First-principles data

crystal & symmetry & functional & result \\
\hline
SrCoPuO5 & C2/c, No. 15 & r2SCAN+U & modulus of the Co atomic spin moment with SO coupling 2.42 μ_B; modulus of the Pu atomic spin moment with SO coupling 1.93 μ_B; total spin magnetic moment with spin-orbit coupling 4.87 μB per formula unit \\
PdGeTeO6 & P-31c & r2SCAN meta-GGA & modulus of the Pd atomic spin moment with SO coupling 1.36 μ_B \\
PbCrTeO6 & C2, No. 5 & r2SCAN meta-GGA & modulus of the Cr atomic spin moment with SO coupling 1.65 μ_B \\
YbAgGe & P-62m, No. 189 & r2SCAN meta-GGA & modulus of the Yb atomic spin moment with SO coupling 0.24 μ_B; total spin magnetic moment with spin-orbit coupling 0.30 μB per formula unit \\